Simulation summary

When monoclinic In2GaAsPSb (Cm) is calculated with HSE06, the calculated smallest direct gap is 0.460 eV and the directional harmonic mean hole mass ⟨1/mh*⟩⁻¹ is 0.091 m₀. We ran rVV10 on 1T-hafnium diselenide (P-3m1) (+0.8% [1-100] uniaxial strain) and found that its lowest q = 0 optical phonon frequency ν_opt (minus sign if imaginary) is 82.44 cm^-1. When tetragonal LaZn2Sb (P4/mmm) is calculated with PBEsol, the C13 is 32.45 GPa, the C33 is 80.36 GPa, the C44 is 30.63 GPa, the Poisson's ratio νH in the Hill approximation is 0.262, the vL (polycrystal) is 3.862 km/s and the transverse wave speed cT in a polycrystalline solid is 2.193 km/s. As measured, CuGaS2 (I-42d) has a density of 4.35 g/cm³ (gallite, calculated from X-ray cell). We ran r2SCAN on chalcopyrite copper gallium sulfide (I-42d) (remark: doubtful: two programs disagree under PBEsol) and found that its crystal density is 4.407 g/cm3 and its mean separation ⟨d⟩ between gallium and its 4 closest neighbors is 2.294 Å. When trigonal ZrTaSnSe6 (P3m1) is calculated with SCAN+rVV10, the heat of formation is -0.85 eV/atom. When tetragonal Na2SrAsF (P4/mmm) is calculated with PET-MAD-S 1.6 (machine-learned potential), the mean atomic volume is 20.9 Å³/atom. We ran vdW-DF-cx on MgHfPtPd (F-43m) and found that its electronic density of states near the Fermi level (within about 0.2 eV) is 0.539 states/eV per atom and its mean Fermi speed is 6.118 10⁵ m/s. We ran r2SCAN on tetragonal Ta3Ti3N4 (P4mm) and found that its heat of formation is -1.23 eV/atom.